CaMg6ZnO8 [P4/mmm]
functional: r2SCAN
me*: 0.37 mₑ

NiMnO2(OH) [Cmc21]
functional: r2SCAN+U
me*: 1.90 mₑ

Fr2YInCl6 [Fm-3m]
functional: r2SCAN+rVV10
me*: 1.00 mₑ

CaMg2MnS4 [I4/mmm]
functional: r2SCAN
me*: 0.71 mₑ

BaCa2MnCl8 [P2/m]
functional: r2SCAN+U+rVV10
me*: 3.10 mₑ

NaIn(SeO3)2 [Pnma]
functional: r2SCAN
me*: 0.91 mₑ

Sr3Si2B6O16 [P-1]
functional: r2SCAN
me*: 0.54 mₑ

C13H16F3NO [P-1]
functional: r2SCAN+rVV10
me*: 6.80 mₑ